According to r²SCAN, a neutral Sr vacancy (site 1 of 5) in Sr5Ca3Si4 (Pm) (24-atom cell) has an average nearest-neighbor outward relaxation at the defect site of -0.033 Å and a maximum host-atom displacement of 0.329 Å.
According to r²SCAN, a neutral Zr vacancy (site 2 of 5) in HfZr12Zn3 (P4/mmm) (32-atom cell) has an average nearest-neighbor outward relaxation at the defect site of -0.077 Å and a maximum host-atom displacement of 0.162 Å.
At the r²SCAN level, a neutral vacancy on the Pd sublattice (next to 4 Nb and 8 Pd) in Nb₄Pd₅ (I4/mmm, #139) (periodic cell with 27 atoms) shows an average nearest-neighbor outward relaxation at the defect site of -0.040 Å and a maximum host-atom displacement of 0.052 Å.
According to r²SCAN, a neutral V vacancy in V3N2 (R-3c) (40-atom cell) has an average nearest-neighbor outward relaxation at the defect site of 0.012 Å and a maximum host-atom displacement of 0.079 Å.
At the r²SCAN level, a neutral Cu-on-Pt antisite defect in Pt₂CuGa (P4/mmm, #123) (periodic cell with 32 atoms) shows an average nearest-neighbor outward relaxation at the defect site of -0.026 Å and a maximum host-atom displacement of 0.070 Å.
According to r²SCAN, a neutral Sn-on-Se antisite defect in Sc₄SnC₂Se (P-6m2, #187) (periodic cell with 32 atoms) has an average nearest-neighbor outward relaxation at the defect site of 0.126 Å and a maximum host-atom displacement of 0.146 Å.
According to r²SCAN, a neutral vacancy on the Pd sublattice (site 4 of 5) in MnPd₁₄Ga (P4/mmm, #123) (periodic cell with 32 atoms) has an average nearest-neighbor outward relaxation at the defect site of -0.057 Å and a maximum host-atom displacement of 0.074 Å.
According to r²SCAN, a neutral vacancy on the Ga sublattice in TiIrRhGa (I-4m2, #119) (periodic cell with 32 atoms) has an average nearest-neighbor outward relaxation at the defect site of -0.039 Å and a maximum host-atom displacement of 0.109 Å.
According to r²SCAN, a neutral vacancy on the P sublattice (next to 2 Al and 2 In) in In₂GaAl₃P₆ (C2, #5) (periodic cell with 36 atoms) has an average nearest-neighbor outward relaxation at the defect site of -0.139 Å and a maximum host-atom displacement of 0.504 Å.
According to r²SCAN, a neutral Au-on-Pt antisite defect (next to 8 Pd and 4 Pt) in Pt₃Pd₄Au (C2/m, #12) (periodic cell with 32 atoms) has an average nearest-neighbor outward relaxation at the defect site of 0.021 Å and a maximum host-atom displacement of 0.047 Å.
According to r²SCAN, a neutral vacancy on the Al sublattice (next to 4 N) in Al₃N₂P (I-4m2, #119) (periodic cell with 54 atoms) has an average nearest-neighbor outward relaxation at the defect site of 0.216 Å and a maximum host-atom displacement of 0.234 Å.
At the r²SCAN level, a neutral vacancy on the Al sublattice in TlAlF₄ (C2/c, #15) (periodic cell with 24 atoms) shows an average nearest-neighbor outward relaxation at the defect site of 0.772 Å and a maximum host-atom displacement of 1.728 Å.
According to GGA-PBEsol, a neutral Ag-on-As antisite defect (next to 4 Ag and 4 Ce) in CeAgAs₂ (P4/nmm, #129) (periodic cell with 32 atoms) has an average nearest-neighbor outward relaxation at the defect site of 0.031 Å and a maximum host-atom displacement of 0.069 Å.
At the r²SCAN level, a neutral vacancy on the Sc sublattice (next to 12 Co, 3 Sc and 1 Zr) in Sc₃ZrCo₈ (R3m, #160) (periodic cell with 36 atoms) shows an average nearest-neighbor outward relaxation at the defect site of -0.057 Å and a maximum host-atom displacement of 0.426 Å.
At the r²SCAN level, a neutral Sb vacancy in Ba3Sr2Sb3 (P63/mcm) (32-atom cell) shows an average nearest-neighbor outward relaxation at the defect site of 0.033 Å and a maximum host-atom displacement of 0.180 Å.
At the r²SCAN level, a neutral vacancy on the La sublattice (next to 2 Ge and 1 In) in La₄InGe (P2₁/m, #11) (periodic cell with 24 atoms) shows an average nearest-neighbor outward relaxation at the defect site of -0.161 Å and a maximum host-atom displacement of 1.294 Å.